Calculated properties

Ti2FeB2 (P4/mbm) by DFT-r2SCAN => ρλ product along the least favorable axis 36.9 ×10⁻¹⁶ Ω m²
Ag5GaTe6 (C2/m) by r2SCAN+rVV10 => ρλ product along the least favorable axis 24.0 ×10⁻¹⁶ Ω m²
CsAuF3 (C2/m) by DFT-r2SCAN => energy separation between the two highest valence bands 0.40 eV
CsSc3(SeO3)2F6 (P-3m1) by r2SCAN shifted to the HSE06 gap => long-wavelength refractive index 1.64, electronic part of the relative permittivity (εel) 2.68, refractive index at 589 nm 1.66, zero-frequency electronic birefringence Δn(0) 0.114, birefringence at 589 nm 0.124, Abbe number 47
AgCu2TeS (P21/m) by DFT-r2SCAN => volume 19.2 Å³/atom
YNi3Ga4 (P4/mmm) by DFT-r2SCAN => yttrium 4d density of states at the Fermi energy per eV per yttrium atom 0.71, nickel 3d density of states at the Fermi energy per eV per nickel atom 0.59, gallium 4s density of states at the Fermi energy per eV per gallium atom 0.050, gallium 4p density of states at the Fermi energy per eV per gallium atom 0.34
TlCu2MoCl8 (P-1) by DFT-HSE06 => theoretical E_gap 0.82 eV
YPdAl4Ge2 (R-3m) by DFT-r2SCAN => bulk modulus B 92 GPa
MgS2O7 (P-1) by DFT-r2SCAN => elastic stiffness C45 -9.7 GPa, elastic stiffness C46 -7.9 GPa, elastic stiffness C56 7.7 GPa
Ba3TiBi3 (Cmce) by r2SCAN+rVV10 => barium 5d density of states at the Fermi energy per eV per barium atom 0.31, titanium 3d density of states at the Fermi energy per eV per titanium atom 1.25, bismuth 6s density of states at the Fermi energy per eV per bismuth atom 0.007, bismuth 6p density of states at the Fermi energy per eV per bismuth atom 0.11
BaCu3Zn2 (Cmcm) by DFT-r2SCAN => ρλ product along the least favorable axis 26.3 ×10⁻¹⁶ Ω m²
La6AgAu3 (P21/m) by DFT-r2SCAN => Fermi-level DOS including spin-orbit effects 0.83 per eV per atom
CoPt2Se6 (C2/m) by r2SCAN+rVV10 => volume 20.9 Å³/atom
Ti3AlC (Pm-3m) by DFT-r2SCAN => real permittivity ε′ at 633 nm 19, imaginary relative permittivity (2nk) at 633 nm 19
HfFeCoGa (F-43m) by DFT-r2SCAN => ρ 10.9 g/cm3
La8Co2In3 (Pmn21) by DFT-r2SCAN => closest Co–Co contact distance 2.42 angstrom, dNN(La–Co) 2.51 angstrom, dNN(Co–In) 2.80 angstrom, closest La–La contact distance 3.31 angstrom, dNN(La–In) 3.32 angstrom
Mg2Pt5Ga (Pbam) by DFT-r2SCAN => Fermi-level density of states 0.38 per eV per atom
CaZrRuO6 (P-31c) by DFT-r2SCAN => magnitude of CQ(Zr) 23.3 MHz, position of the highest-frequency peak in the zirconium NQR spectrum 6.99 MHz, Vzz(Ru) 3.52 ×10²¹ V/m², EFG asymmetry parameter η at the Ru site 0.00, magnitude of CQ(Ru) 39.1 MHz, position of the highest-frequency peak in the ruthenium NQR spectrum 11.7 MHz
Ba2TeCl2 (P-3m1) by r2SCAN+rVV10 => theoretical E_gap 3.22 eV
ordered RbBa0.5Ca0.5Br3 (P21/c) by r2SCAN+rVV10 => average net Bader charge per Rb atom 0.85 e, average net Bader charge per Ba atom 1.56 e, average net Bader charge per Ca atom 1.57 e, average net Bader charge per Br atom -0.81 e
Ni10GaB3 (Fm-3m) by DFT-r2SCAN => real permittivity ε′ at 633 nm -3.9, imaginary relative permittivity (2nk) at 633 nm 21
Ba2AuGa3 (Fmmm) by DFT-r2SCAN => elastic stiffness C11 76.6 GPa, elastic stiffness C12 27.3 GPa, elastic stiffness C13 34.4 GPa, elastic stiffness C22 65.4 GPa, elastic stiffness C23 28.2 GPa, elastic stiffness C33 77.4 GPa
FeIrGa (P-62m) by DFT-r2SCAN => elastic stiffness C11 332 GPa, elastic stiffness C12 196 GPa, elastic stiffness C13 100 GPa, elastic stiffness C33 285 GPa, elastic stiffness C44 54.1 GPa
Rb3TlAs2 (Ibam) by r2SCAN+rVV10 => volume 36.9 Å³/atom
Cs2UW3O12 (P2/m) by r2SCAN+U => dNN(W–O) 1.85 angstrom, dNN(U–O) 2.14 angstrom, dNN(Cs–O) 3.27 angstrom
CdMnTeO6 (P-31c) by r2SCAN+U => effective mass of holes in the a–b plane 3.2 mₑ, m*h,∥c 2.2 mₑ
BaPt5Sn2 (Immm) by DFT-r2SCAN => electron occupation of the 5p subshell per barium atom 6.0, occupied Ba 5p band centre relative to EF -13.17 eV, electron occupation of the 5d subshell per platinum atom 9.1, occupied Pt 5d band centre relative to EF -3.18 eV, electron occupation of the 5s subshell per tin atom 1.5, occupied Sn 5s band centre relative to EF -8.10 eV
Sr2LaIn2Sb4 (C2/m) by r2SCAN+rVV10 => electron occupation of the 5s subshell per antimony atom 1.6, occupied Sb 5s band centre relative to EF -9.59 eV, electron occupation of the 5p subshell per antimony atom 3.9, occupied Sb 5p band centre relative to EF -2.86 eV
BaH(OH) (P4/nmm) by r2SCAN shifted to the HSE06 gap => RI at 589 nm (polarization ⊥ c) 1.89, index of refraction along c at a wavelength of 589 nm 1.91
Ti6Pd5Au (Immm) by DFT-r2SCAN => abs(m_spin) on Ti (SOC) 0.69 Bohr magnetons
KMgMoCl6 (P-31c) by DFT-HSE06 => theoretical E_gap 3.75 eV
Y2MoRu5B2 (P4/mbm) by DFT-r2SCAN => mean interband ε″ (800–2500 nm) 31